Calculated properties

harmonic transition-state theory on rev-vdW-DF2 gives the reaction MoCp(CO)2(NO)* → MoCp(CO)2* + NO* on Mo(321) precovered with 10.8 NH per nm² (1.67 nm² cell) (remark: this method missed its lab check on clean surfaces' barriers; the barrier may be far too high, as the path may not begin at the reactant's lowest pose; only an estimate, as no saddle converged; may be too fast, as any rise to the separated fragments isn't counted) a log10 of the probability of reaction per impinging gas molecule at 300 °C, provided the layer does not block it of -1.6.